Computed values

α-quartz silica (P3$_{2}$21, No. 154), Li interstitial, 0 charge state, S = 1/2, symmetry close to C1 | PBEsol on HSE06 geometries (remark: this charge is never the stable one; its structure isn't quite that of the measured centre) | net unpaired spin on all lithium atoms combined 0.01 electrons | net unpaired spin on all oxygen atoms combined 0.48 electrons | net unpaired spin on all silicon atoms combined 0.52 electrons
silicon, complex formed by a lattice vacancy and a Li interstitial, net charge +1, S = 1 spin state, roughly Cs-symmetric | PBEsol on HSE06 geometries | net unpaired spin on all lithium atoms combined 0.22 electrons | net unpaired spin on all silicon atoms combined 1.78 electrons